Simulation summary

An H atom (neighbours Zn at 1.70 Å (which has 4 O), Ga at 1.86 Å (5 O); nearest O at 2.43 and 2.57 Å) at interstitial H (charge -1; as H on metal; nearest metals Zn at 1.7 Å, Ga at 1.9 Å, In at 3.0 Å, In at 3.3 Å and Zn at 3.4 Å) in InGaZnO4 in the amorphous state was studied in LAK on r2SCAN geometries (remark: such values missed their lab check, which had only other elements; a learned potential made the glass; usually not the lowest form at this charge), where its C_Q(²H) equals 0.038 MHz and its η (EFG) equals 0.84.